Within RPBE//r2SCAN+rVV10, the ligand transfer F* + CF3COOH → CF3COO* + HF, which hands CF3COO to a top Zn atom (originally bonded to 4 F and 1 O) on fluorinated wurtzite ZnO(10-10), with 11.9 F per nm² (1.34 nm² cell) (remark: r2SCAN+rVV10 missed its lab check on barriers; a lower path may exist; the barrier may be largely the molecule's release from another site; the saddle may be that of another motion; the surface is metastable, as it has a lower form) is found to have an activation barrier relative to the adsorbed state of 0.67 eV, an energy of the transition state relative to the isolated reactants of 0.72 eV and an energy barrier of the back reaction from the adsorbed products of 0.58 eV.
Within rev-vdW-DF2//r2SCAN+rVV10, the etch step (*Ge)(*GeH)Ge(OH)2 + H2O(g) → (*Ge)Ge(OH)3 + *GeH2 (H2O breaking the Ge-Ge chain bond; once the site has reacted with 1 H2O) on H-covered Ge(110) with one adatom bound to each topmost Ge (1.36 nm² cell) (remark: r2SCAN+rVV10 missed its lab check on barriers) is found to have an activation barrier relative to the adsorbed reactants of 1.63 eV, an E(TS) − E(separated reactants) of 1.18 eV and a backward activation energy Ea,b of 0.65 eV.
The reaction Mg-O-H* + ZrCl4 → Mg-O-ZrCl3* + HCl (next cycle's ligand exchange; following O-H* + MgCp2 → O-Mg(C5H5)* + CpH and then O-Mg(C5H5)* + H2O → O-Mg(OH)* + CpH; the grafted Mg is bonded to two O and one OH of the surface) on (101) surface of α-cristobalite SiO2 with 4.9 Q³ silanols per nm² (1.63 nm² cell) was studied in HSE06-D3(BJ)//r2SCAN+rVV10 (remark: r2SCAN+rVV10 missed its lab check on barriers; no saddle was found; other bonds change too; the reference surface relaxed to a lower form; the starting fragment isn't quite the equation's; the surface rearranged as it relaxed), where its energy barrier relative to the adsorbed reactants equals 1.97 eV.
The etch step (*N)2(*NH)SiF + HF(g) → (*N)2SiF2···*NH2 (HF adding across the Si-N back bond (to *NH)) on Si3N4(0001) (β phase) covered by NH2 at 6.0 per nm² and NH at 6.0 per nm² (1.50 nm² cell) was studied in rev-vdW-DF2//r2SCAN+rVV10 (remark: r2SCAN+rVV10 missed its lab check on barriers), where its activation barrier relative to the adsorbed state equals 1.38 eV, its energy of the transition state relative to the isolated reactants equals 0.64 eV and its activation barrier in the reverse direction equals 0.42 eV.
Within HSE06-D3(BJ)//r2SCAN+rVV10, the reaction Ga(C2H5)3(g) + H* → Ga(C2H5)2* + C2H6(g) (exchange with a surface group; the molecule's C atom bonds to the surface group's H atom, and the rest of the molecule stays on the surface) at a surface In atom on H-terminated InN(0001) (H on three top atoms in four, 1.30 nm² cell) (remark: not checked against measurements) is found to have an activation barrier relative to the adsorbed state of 1.22 eV, an apparent activation energy (TS relative to the separated reactants) of -0.23 eV, a reverse barrier height with respect to the products in their adsorbed state of 1.99 eV and an overall activation energy, largest rise from any state to a later one, with desorption included of 1.22 eV.
Within r2SCAN+rVV10, the reaction PH2* → PH* + H* (decomposition of an adsorbed fragment; the group's H moves to a surface As atom that is three or more bonds from its site) at two bonded surface atoms (In-PH2 and As-H) on otherwise clean (110)-oriented InAs surface (1.57 nm² cell) (remark: this method missed its lab check on barriers; the surface rearranged as it relaxed) is found to have an energy barrier of 1.45 eV and a ΔE‡_rev of 0.27 eV.
The reaction Ge2H6(g) → Ge2H5* + H* (dissociative adsorption) at the two atoms of the upper terrace's last dimer (bare Si and bare Si) on clean Si(001)-(2×1) with rebonded SB steps (4.73 nm² cell) was studied in RPBE//r2SCAN+rVV10 (remark: r2SCAN+rVV10 missed its lab check on barriers; the steps were kept buckled, though a level form with spins is lower in some methods), where its activation barrier relative to the adsorbed state equals 0.16 eV, its apparent activation energy (TS relative to the separated reactants) equals 0.21 eV, its ΔE‡_rev equals 1.92 eV and its overall barrier height, largest energy difference between any state and a later, higher one equals 0.21 eV.
Within rev-vdW-DF2//r2SCAN+rVV10, the reaction Cl* + SiH3* → SiH3Cl (ligand's removal by a reducing agent's fragment; following SiH3Cl → SiH3* + Cl*; the grafted Si is bonded to one Al of the surface) on pristine Al(111) surface (1.10 nm² cell) (remark: not checked against measurements; its electronic state is in doubt) is found to have an energy barrier of 1.11 eV and a reverse barrier height with respect to the products in their adsorbed state of 0.63 eV.
Within r2SCAN+rVV10, the etch step (*Ge)2(*SiH)Ge• + IF5(g) → (*Ge)2(*SiH)GeF + IF4(g) (the dangling bond taking F from IF5) on Si0.5Ge0.5(100)-(2×1), with one H on each dimer atom (1.22 nm² cell) (remark: this method missed its lab check on barriers; a barrierless path may exist; one random arrangement of the alloy; semilocal DFT tends to lower or remove radicals' barriers) is found to have an activation barrier relative to the adsorbed reactants of 0.22 eV and an E(TS) − E(separated reactants) of -0.12 eV.
Within HSE06-D3(BJ)//r2SCAN+rVV10, the etch step *Ga + *NH2 + HCl(g) + H2O(g) → *Ga-Cl + H2O(g) + NH3(g) (HCl turning NH2 into NH3, with H2O as the proton's relay) on GaN(10-10) passivated with a single NH2 on every outermost Ga and a single H on every outermost N (0.99 nm² cell) (remark: not checked against measurements; a higher saddle may lie on the way; a lower path may exist; the saddle covers only a later part of the step) is found to have a barrier height above the first point on the reaction path of 1.20 eV and an E(TS) − E(separated reactants) of -0.99 eV.